reaction RuCp2* + H* → Ru(Cp)* + CpH* on Ru(10-11)
functional: RPBE//rev-vdW-DF2
remark: the path may rise further; a lower path, on which other bonds change too, may exist; only an estimate, as no saddle converged
activation energy relative to the separately adsorbed reactants: 1.60 eV

reaction Al(N(CH3)2)3* + Ti(N(CH3)2)2Cl2* → Al(N(CH3)2)3Cl* + Ti(N(CH3)2)2Cl* on Al-terminated γ-TiAl(110)
functional: RPBE//rev-vdW-DF2
activation energy relative to the separately adsorbed reactants: 1.66 eV

surface reaction CH2CHCHO(ads) + O(ads) → CHCHCHO(ads) + OH(ads) on Cu(111)
functional: rev-vdW-DF2
remark: this method missed its lab check
activation energy relative to the separately adsorbed reactants: 1.01 eV

surface reaction N(CH3)2(ads) + HCOOH(ads) → HN(CH3)2(ads) + HCOO(ads) on Mo(321)
functional: rev-vdW-DF2
remark: this method missed its lab check
activation energy relative to the separately adsorbed reactants: 1.00 eV

reaction Ti(N(CH3)2)* + H* → Ti* + HN(CH3)2* on Si-terminated C54-TiSi2(111)
functional: r2SCAN+rVV10//rev-vdW-DF2
remark: the same calculation in rev-vdW-DF2 missed its lab check; only an estimate, as no saddle converged
activation energy relative to the separately adsorbed reactants: 1.22 eV

the reaction CH2CH* + O* → C2H2* + OH* on Co(0001)
functional: optB88-vdW//rev-vdW-DF2
remark: the same calculation in rev-vdW-DF2 missed its lab check
activation energy relative to the separately adsorbed reactants: 0.97 eV

reaction Rh(hfac)(CO)2* + O* → Rh(CO)2* + CF3C(O)2CHC(CF3)O* on Rh(211), hfac: hexafluoroacetylacetonate
functional: RPBE//rev-vdW-DF2
remark: the path may rise further; the barrier may be too low, as DFT didn't follow the whole path; a much lower path may exist; only an estimate, as no saddle converged
activation energy relative to the separately adsorbed reactants: 1.41 eV

surface reaction Ir(C2H5)(CO)3(ads) + H(ads) → Ir(CO)3(ads) + C2H6(ads) on Ir(111)
functional: optB88-vdW//rev-vdW-DF2
remark: the same calculation in rev-vdW-DF2 missed its lab check; a ligand is bound by another atom than usual; the barrier may be far too high, as the path may not begin at the reactant's lowest pose; only an estimate, as no saddle converged
activation energy relative to the separately adsorbed reactants: 1.11 eV

surface reaction CH3C(O)O(ads) + O(ads) → CH2C(O)O(ads) + OH(ads) on Ni(111)
functional: rev-vdW-DF2
remark: this method missed its lab check; the barrier may be too low, as DFT didn't follow the whole path
activation energy relative to the separately adsorbed reactants: 1.48 eV

reaction TiBr4* + AlH3* → AlH3Br* + TiBr3* on the Al-terminated Al3Ti(110) surface
functional: RPBE//rev-vdW-DF2
remark: the program warned about an electronic state
activation energy relative to the separately adsorbed reactants: 0.55 eV

formation of Al(N(CH3)2)3Cl* and Rh(CO)2* from Al(N(CH3)2)3* and RhCl(CO)2* on the Al/Rh termination of RhAl(110)
functional: rev-vdW-DF2
remark: this method missed its lab check
activation energy relative to the separately adsorbed reactants: 1.07 eV

surface reaction CCCH2CH(O)O(ads) + O(ads) → CCCHCH(O)O(ads) + OH(ads) on W(110)
functional: RPBE//rev-vdW-DF2
activation energy relative to the separately adsorbed reactants: 2.33 eV